1. H_fcc/Ru(0001) at θ_H = 1, surface Ru atom (bonded to 3 H and 9 Ru, and to Si of the adsorbate; 0.1 Å above the adsorbate-free surface's top heavy atom) beside intact adsorbed SiH3(NEt2), coverage 0.99 × 10¹⁴ cm⁻²: PBEsol ΔSCF on r²SCAN+rVV10 geometries (remark: its lab check passed, but had no case like this) Ru 3d5/2 core-level binding energy relative to E_F (calibrated against one experimental peak) 279.75 eV, XPS chemical shift of Ru 3d5/2 from the substrate component -0.25 eV